Computed values

tetragonal Ag2SmSi2 [I4/mmm, tetragonal]
functional: DFT-r2SCAN
shear modulus G: 61.7 GPa
Young's modulus: 155 GPa
lateral contraction ratio ν: 0.25
calculated density: 7.48 g/cm³
hydrostatic bulk modulus: 105 GPa
universal elastic anisotropy index: 0.15

Ba13Ca2 [P-1]
functional: DFT-r2SCAN
shear modulus G: 6.0 GPa
Young's modulus: 14.7 GPa
lateral contraction ratio ν: 0.22
calculated density: 3.27 g/cm³
hydrostatic bulk modulus: 8.8 GPa
universal elastic anisotropy index: 1.9

monoclinic Pd2Mg3Sr2 [C2/m, monoclinic]
functional: DFT-r2SCAN
shear modulus G: 20.0 GPa
Young's modulus: 51.7 GPa
lateral contraction ratio ν: 0.29
calculated density: 4.34 g/cm³
hydrostatic bulk modulus: 40.9 GPa
universal elastic anisotropy index: 0.49

orthorhombic GaCa [Cmcm, orthorhombic]
functional: DFT-r2SCAN
shear modulus G: 27.4 GPa
Young's modulus: 66.5 GPa
lateral contraction ratio ν: 0.21
calculated density: 3.54 g/cm³
hydrostatic bulk modulus: 35.6 GPa
universal elastic anisotropy index: 1.8

orthorhombic AgPtPdSc [Pmmm, orthorhombic]
functional: DFT-r2SCAN
shear modulus G: 65.4 GPa
Young's modulus: 172 GPa
lateral contraction ratio ν: 0.32
calculated density: 11.6 g/cm³
hydrostatic bulk modulus: 157 GPa
universal elastic anisotropy index: 0.38

triclinic C20H14O10Zn [P-1, triclinic]
functional: r²SCAN+rVV10
shear modulus G: 10.4 GPa
Young's modulus: 27.0 GPa
lateral contraction ratio ν: 0.30
calculated density: 1.93 g/cm³
hydrostatic bulk modulus: 19.4 GPa
universal elastic anisotropy index: 5.4

Cs2B6H6 [Fm-3m]
functional: DFT-r2SCAN
shear modulus G: 5.1 GPa
Young's modulus: 13.7 GPa
lateral contraction ratio ν: 0.33
calculated density: 2.55 g/cm³
hydrostatic bulk modulus: 13.8 GPa
universal elastic anisotropy index: 0.00

monoclinic Mo3Bi10O24 [C2, monoclinic]
functional: DFT-r2SCAN
shear modulus G: 31.5 GPa
Young's modulus: 80.7 GPa
lateral contraction ratio ν: 0.28
calculated density: 7.87 g/cm³
hydrostatic bulk modulus: 61.2 GPa
universal elastic anisotropy index: 0.23

monoclinic ThCu2Ba2Se5 [C2/m, monoclinic]
functional: r²SCAN+rVV10
shear modulus G: 27.5 GPa
Young's modulus: 69.7 GPa
lateral contraction ratio ν: 0.27
calculated density: 6.50 g/cm³
hydrostatic bulk modulus: 49.3 GPa
universal elastic anisotropy index: 0.58

LiCl·H2O [Cmcm]
functional: DFT-r2SCAN
shear modulus G: 16.6 GPa
Young's modulus: 42.1 GPa
lateral contraction ratio ν: 0.27
calculated density: 1.81 g/cm³
hydrostatic bulk modulus: 29.7 GPa
universal elastic anisotropy index: 0.19
measured: LiCl(H2O) (phase not stated): density 1.8 g/cm³

orthorhombic Ag2Mg5Ca [Immm, orthorhombic]
functional: DFT-r2SCAN
shear modulus G: 16.1 GPa
Young's modulus: 42.9 GPa
lateral contraction ratio ν: 0.33
calculated density: 3.35 g/cm³
hydrostatic bulk modulus: 41.1 GPa
universal elastic anisotropy index: 4.0

MgIr [C2/m]
functional: DFT-r2SCAN
shear modulus G: 66.9 GPa
Young's modulus: 173 GPa
lateral contraction ratio ν: 0.30
calculated density: 11.7 g/cm³
hydrostatic bulk modulus: 139 GPa
universal elastic anisotropy index: 0.77